First-principles data

transition-state theory on HSE06-D3(BJ)//r²SCAN+rVV10 run on (001)-oriented silicon with a chemisorbed chlorine adlayer (2×1 reconstruction), reaction GeCl2(g) + Cl* → GeCl3* (insertion in a surface bond) at a surface Si atom, simulation box cross-sectional area: 2.36 nm2 (remark: not checked against measurements) finished: log10 of the rate constant of crossing the barrier in s⁻¹ (from the adsorbed state, 800 °C) = 7.4, log10 of the rate constant of crossing the barrier in s⁻¹ (from the adsorbed state, 1000 °C) = 8.1
transition-state theory on HSE06-D3(BJ)//r²SCAN+rVV10 run on α-cristobalite SiO₂(101) with single silanols (one OH per surface Si) at 4.9 per nm², reaction O-SiMe3* + AlCl3 → O-AlCl2* + SiMe3Cl (inhibitor's displacement; following O-H* + SiMe3(NMe2) → O-SiMe3* + HNMe2; the grafted Si is bonded to one O of the surface), slab model with a 1.63 nm² lateral cell (remark: not checked against measurements; a higher saddle may lie on the way; other bonds change too) finished: log10 of the rate constant of crossing the barrier in s⁻¹ (from the adsorbed state, 100 °C) = -6.6, log10 of the rate constant of crossing the barrier in s⁻¹ (from the adsorbed state, 200 °C) = -2.6, log10 of the rate constant of crossing the barrier in s⁻¹ (from the adsorbed state, 300 °C) = -0.1, log10 of the rate constant of crossing the barrier in s⁻¹ (from the adsorbed state, 400 °C) = 1.7
transition-state theory on ωB97M-V//r²SCAN+rVV10 with a CCSD(T) cluster correction run on Si(001) surface with a 2×1 surface unit cell and Cl termination, reaction P(SiH3)3(g) + Cl* → P(SiH3)2* + SiH3Cl(g) (exchange with a surface group; the two bonds swap partners) at a surface Ge atom next to Si, slab model with a 2.36 nm² lateral cell (remark: not checked against measurements) finished: log10 of the rate constant of crossing the barrier in s⁻¹ (from the adsorbed state, 800 °C) = 5.2, log10 of the rate constant of crossing the barrier in s⁻¹ (from the adsorbed state, 1000 °C) = 5.9